Simulation summary

chalcopyrite MgGeP2; r²SCAN; K0 72 GPa
ZnIn4P4Se in R3m, rhombohedral; HSE; calculated band-gap energy 1.3 eV
CuHgAl4 in P4/mmm, tetragonal; GGA-PBEsol; N(E) within ~0.4 eV of EF 0.308 states/eV per atom; highest Gamma-point phonon wavenumber of the calculated cell 333.5 1/cm
CaMg2Se3 in Immm, orthorhombic; vdW-DF; electron effective mass 0.17 m_e